Calculations on Cs2SrOsO6 [Fm-3m] with MN15-L yield an effective mass of electrons of 0.81 m_e.

Calculations on trigonal CaBiAsO6 [P312] with DFT (PBEsol) yield an effective mass of electrons of 0.42 m_e.

Calculations on rhombohedral CsBrCl2 [R-3m] with r2SCAN meta-GGA yield an effective mass of electrons of 1.07 m_e.

With HSE06 hybrid DFT, we obtain for rhombohedral YNaOS [R-3m] an effective mass of electrons of 0.42 m_e.

Calculations on tetragonal TaSbO5 [P4/nmm] with r2SCAN meta-GGA yield an effective mass of electrons of 0.44 m_e.

With TASK, we obtain for rhombohedral Ba3SnS4O [R3m] an effective mass of electrons of 0.93 m_e.

Calculations on trigonal Ti2SnS6 [P-3m1] with mBEEF yield an effective mass of electrons of 0.86 m_e.

Calculations on In3AlSbAs3 [R3m] with HSE06 hybrid DFT yield an effective mass of electrons of 0.04 m_e.

Calculations on tetragonal BeAg2GeO4 [I-4] with vdW-DF3-opt2 yield an effective mass of electrons of 0.28 m_e.

With sX-LDA, we obtain for trigonal Pb2P2Te5 [P-3m1] (remark: doubtful: the gap is so narrow that the bands may be inverted) an effective mass of electrons of 0.10 m_e.

With r2SCAN meta-GGA, we obtain for Ge3CO8 [C2] an effective mass of electrons of 0.64 m_e.

Calculations on orthorhombic CsMg2Zn2As3 [Pmmm] with PBEsol+D3(BJ) yield an effective mass of electrons of 0.29 m_e.

Calculations on tetragonal ordered Mg0.5Cd0.25Zn0.25O [P-42m] with PBEsol+U yield an effective mass of electrons of 0.24 m_e.

With mBJ, we obtain for orthorhombic BAl3P3As [Pmm2] an effective mass of electrons of 0.45 m_e.

Calculations on InAl2Ga3N6 [P1] with r²SCAN+D3(BJ) yield an effective mass of electrons of 0.23 m_e.

Calculations on Ca4SeSF4 [Cmmm] with r²SCAN+SOC yield an effective mass of electrons of 0.66 m_e.

With mTASK, we obtain for rhombohedral Ba3Y4O9 [R-3] an effective mass of electrons of 1.70 m_e.

Calculations on KLi2Sb [R-3m] with r2SCAN meta-GGA yield an effective mass of electrons of 0.25 m_e.

Calculations on rhombohedral CaB2SiO6 [R-3] with r2SCAN meta-GGA yield an effective mass of electrons of 2.09 m_e.

With rVV10, we obtain for monoclinic ordered Cd0.25Hg0.75O [Pm] an effective mass of electrons of 1.08 m_e.

With PBEsol+D3(BJ), we obtain for K2Ba2GaBO6 [Cm] an effective mass of electrons of 0.54 m_e.

With TM, we obtain for tetragonal ScAgSe2 [P-421m] an effective mass of electrons of 0.89 m_e.

With r²SCAN+rVV10, we obtain for orthorhombic PbHg4S5 [Imm2] an effective mass of electrons of 0.60 m_e.

Calculations on FrCdCl3 [Pm-3m] with DFT (PBEsol) yield an effective mass of electrons of 0.23 m_e.